Ca3Ge4 [No. 176], Sb at the Ge position (Sb_Ge), Wyckoff 12i, at 0.09 0.35 0.1 in direct coordinates | HSE | transition level above valence band (+1/0) 0.68 eV | transition level below conduction band (+1/0) 0.01 eV
indium gallium zinc oxide [No. 160], Li at the Zn position (Li_Zn) | r2SCAN with HSE06 band edges | transition level above valence band (0/-1) 0.81 eV | transition level below conduction band (0/-1) 2.20 eV
β-Ga2O3 [C2/m], Mo on Ga's site | HSE | transition level above valence band (+3/+2) 1.36 eV | transition level below conduction band (+3/+2) 2.83 eV | transition level above valence band (+2/+1) 2.06 eV | transition level below conduction band (+2/+1) 2.12 eV | transition level above valence band (+1/0) 3.14 eV | transition level below conduction band (+1/0) 1.04 eV
CsTeSe3 [No. 14], Se vacancy (V_Se), 4e site (0.35, 0.01, 0.71) | r2SCAN+rVV10 with HSE06 band edges (remark: further charges may be stable) | transition level above valence band (0/-2) 0.69 eV | transition level below conduction band (0/-2) 0.62 eV
Sc2CF2 [P-3m1], F on C's site | r2SCAN+rVV10 with HSE06 band edges (remark: further charges may be stable) | transition level above valence band (+3/+2) 1.47 eV | transition level below conduction band (+3/+2) 0.38 eV | transition level above valence band (+2/+1) 1.70 eV | transition level below conduction band (+2/+1) 0.15 eV
T-yttrium tantalate [No. 88], W at the Ta position (W_Ta) | DD-RSH-CAM | transition level above valence band (+1/0) 4.53 eV | transition level below conduction band (+1/0) 2.83 eV | transition level above valence band (0/-1) 5.25 eV | transition level below conduction band (0/-1) 2.12 eV
corundum-type indium oxide, F at the O position (F_O) | r2SCAN with HSE06 band edges (remark: Its formation energy is below zero at every Fermi level, so either the crystal takes up this defect in bulk, or a competing phase that would limit it isn't listed) | transition level above valence band (+1/0) 2.72 eV | transition level below conduction band (+1/0) 0.02 eV
ScAsS3 [No. 62], antisite S on the As sublattice (S_As) | HSE (remark: further charges may be stable) | transition level above valence band (+1/-1) 0.64 eV | transition level below conduction band (+1/-1) 0.95 eV
PbSb2O6-type calcium metaantimonate, Li at the Ca position (Li_Ca) | HSE | transition level above valence band (+1/0) 0.35 eV | transition level below conduction band (+1/0) 4.43 eV | transition level above valence band (0/-1) 0.90 eV | transition level below conduction band (0/-1) 3.88 eV
zincblende boron nitride, S at the N position next to C at the B position (S_N–C_B) | HSE (remark: C_B–S_N can rearrange into a lower defect) | transition level above valence band (+2/+1) 4.00 eV | transition level below conduction band (+2/+1) 1.79 eV
Cd2P6O17 [No. 14], C at the O position (C_O), 2a position with (x, y, z) = (0, 0, 0) | HSE (remark: By its imaginary polar vibration the perfect crystal would distort at 0 K, and these numbers are for the undistorted form) | transition level above valence band (-1/-2) 4.94 eV | transition level below conduction band (-1/-2) 1.51 eV
cubic spinel Ge3N4, Nd on Ge's site, site 8a at 0.12 0.12 0.12 | HSE (remark: 4f levels left out) | transition level above valence band (+3/-1) 0.85 eV | transition level below conduction band (+3/-1) 2.59 eV
AgP15 [No. 2], Ag vacancy (V_Ag) | r2SCAN+rVV10 with HSE06 band edges | transition level above valence band (0/-1) 0.12 eV | transition level below conduction band (0/-1) 1.52 eV
ordered Mg0.5Hg0.5Te [No. 122], Te vacancy (V_Te) | DD-RSH-CAM | transition level above valence band (+2/0) 1.07 eV | transition level below conduction band (+2/0) 0.95 eV
Ag2InAlO4 [P-3m1], Ho on Ag's site | r2SCAN with HSE06 band edges (remark: further charges may be stable; 4f levels left out) | transition level above valence band (+2/+1) 1.98 eV | transition level below conduction band (+2/+1) 0.06 eV
takedaite (calcium orthoborate), F at the O position (F_O) | HSE (remark: further charges may be stable) | transition level above valence band (+1/-1) 4.57 eV | transition level below conduction band (+1/-1) 2.18 eV